{"compound": "amorphous form of InGaZnO4", "system": "Zn atom (bonded to 6 O; to 4 O without the defect; 2.45 Å from the defect) at interstitial H (charge +1; as a hydroxyl; nearest metals Zn at 2.5 Å, Zn at 2.5 Å, In at 2.6 Å, In at 2.8 Å and In at 3.1 Å)", "method": "r²SCAN", "remark": "not checked against measurements; a learned potential made the glass; includes a lasting rearrangement of the glass; without the cell's charged background, about 0.2 eV higher per unit of positive charge; with the core hole its sign may differ", "initial-state Zn 1s binding-energy shift (relative to its element's mean in the defect-free film) [eV]": -0.03, "initial-state Zn 1s binding-energy shift (relative to the same atom without the defect) [eV]": 0.13}